Calculated properties

Within r²SCAN, Y12Co5In (space group #71) is found to have a volume of 24.9 Å3/atom. Within r2SCAN+rVV10, LaSe2F (space group Pm) is found to have a m_h* (∥ b) of 0.36 m_e, a hole eff. mass (17° from c) of 1.1 m_e and a m_h* (17° from a*) of 1.7 m_e. Within r²SCAN, YScHf2N4 (space group #74) is found to have a Re(ε) at 633 nm of -5.2 and an imaginary dielectric function ε_2(633 nm) of 0.86. Within r²SCAN, Mg4Zn3Sn (space group #123) is found to have a DOS at E_F with SOC of 0.34 per eV per atom. CrThN2 (space group #123) was studied in r²SCAN, where its DOS at E_F with SOC equals 0.55 per eV per atom. Within r²SCAN, Ag2CuSb (space group #123) is found to have a number of electrons in occupied 5p states per Sb atom of 3.9 and a barycentre of the filled part of the Sb 5p band referenced to the Fermi energy of -3.73 eV. RbTiP2O7 (space group #14) was studied in HSE, where its calculated band gap E_g equals 3.11 eV. Within r²SCAN, Pt4Cu7 (space group P1) is found to have a D(E_F) of 0.41 per eV per atom. Ta3NiB7 (space group #63) was studied in r²SCAN, where its electric field gradient (EFG) V_zz at nickel nuclei equals -1.45 ×10²¹ V/m², its Ni-site field-gradient asymmetry parameter equals 0.39, its absolute value of eQV_zz/h at the nickel nucleus equals 5.67 MHz and its position of the highest-frequency peak in the nickel NQR spectrum equals 2.91 MHz. KMnPuTe3 (space group #11) was studied in r2SCAN+rVV10, where its effective valence band density of states (300 K) equals 2e+20 per cm³, its energy separation to the next valence band of the same spin equals 0.03 eV and its E_VBM − E_VBM(opposite spin) equals 0.43 eV. Ti2Pt2In (space group #136) was studied in r²SCAN, where its shortest Ti–Pt distance equals 2.63 Å and its shortest Pt–In distance equals 2.85 Å. Within HSE, C10H10OS (space group #2) is found to have a calculated minimum direct band gap of 4.81 eV and a calculated band gap including spin-orbit coupling of 4.76 eV. Within r2SCAN+rVV10, Sb3Te (space group Pmm2) is found to have a number of electrons in occupied 5p states per Te atom of 4.1 and a barycentre of the filled part of the Te 5p band referenced to the Fermi energy of -3.65 eV. Within r²SCAN, Sr2CuPtO6 (space group #14) is found to have a calculated band gap including spin-orbit coupling of 0.00 eV. SrHfTe3 (space group #12) was studied in r2SCAN+rVV10, where its valence-band separation E_v1 − E_v2 equals 0.00 eV. Within r²SCAN, BaPd6In6 (space group #71) is found to have a number of electrons in occupied 5p states per In atom of 2.0 and a barycentre of the filled part of the In 5p band referenced to the Fermi energy of -3.25 eV. Within r2SCAN shifted to the HSE06 gap, ilmenite-type LiNbO3 (space group R-3) is found to have a direct absorption onset at α = 1 μm⁻¹ of 5.53 eV, a calculated absorption edge offset above E_g of 0.03 eV, a direct absorption onset at α = 10 μm⁻¹ of 5.74 eV, a direct optical absorption coefficient α at λ = 589 nm of 0.00 per μm and a limiting efficiency of a 0.5-micrometre-thick solar cell based on the direct absorption spectrum of 0.0 %. NdPtSi (space group #109) was studied in r²SCAN, where its Re(ε) at 633 nm equals -4.0 and its imaginary dielectric function ε_2(633 nm) equals 13. Bi5Ga2O12 (space group #12) was studied in r²SCAN, where its number of electrons in occupied 4p states per Ga atom equals 0.7, its barycentre of the filled part of the Ga 4p band referenced to the Fermi energy equals -3.97 eV, its number of electrons in occupied 2p states per O atom equals 5.0 and its barycentre of the filled part of the O 2p band referenced to the Fermi energy equals -2.80 eV. Na2ZnSn3 (space group Cm) was studied in r²SCAN, where its calculated band gap including spin-orbit coupling equals 0.00 eV. Within r2SCAN+rVV10, C10H10N6O (space group #15) is found to have an energy above the ground-state hull of 241 meV per atom, a cohesive energy E_c of 4.94 eV per atom and a ρ_calc of 1.54 g/cm3. When Sb2Se3 (Pnma) is measured, the Debye temperature is 240 K (80 K). Sb2Se3 (space group #11) was studied in r2SCAN+rVV10, where its Pugh's ratio B/G equals 2.21, its longitudinal sound velocity equals 2.81 km/s, its S-wave velocity V_S equals 1.49 km/s, its average sound velocity equals 1.67 km/s, its Debye temperature equals 163 K and its κ_min equals 0.35 W/m·K. Within r²SCAN, Sc4ZrPd5 (space group #123) is found to have a J_s of 0.043 T and a spin polarisation at the Fermi level of 5 %. Ba3In2Sn4 (space group #12) was studied in r²SCAN, where its maximum ρλ over the transport axes equals 218 ×10⁻¹⁶ Ω m².